Simulation summary

Within r2SCAN, Ta8Co (space group I4/mmm) (under biaxial strain of -3% in the (001) plane, other dimensions fixed) is found to have a mean distance to the nearest neighbour of 2.720 Å, a shortest distance from Co to its first shell of neighbours of 2.701 Å and a longest distance from Co to its first shell of neighbours of 2.701 Å.
InScN2 (space group Pmc21) (lattice parameters set to InGaN2 values) was studied in r2SCAN, where its mean distance to the nearest neighbour equals 2.038 Å and its mean distance from the Sc site to its 4 nearest neighbours equals 2.028 Å.
Within PBEsol, CrNi3Al2 (space group Cmmm) (lattice parameters set to CrRu3Al2 values) is found to have a mean distance to the nearest neighbour of 2.541 Å and a mean distance from the Ni site to its first shell of neighbours of 2.691 Å.
Within HSE06, LiBi4Nb3O14 (space group C2/c) (under +3% shear between [001] and [010]) is found to have a mean distance to the nearest neighbour of 1.975 Å, a shortest distance from Nb to its first shell of neighbours of 1.849 Å and a longest distance from Nb to its first shell of neighbours of 2.229 Å.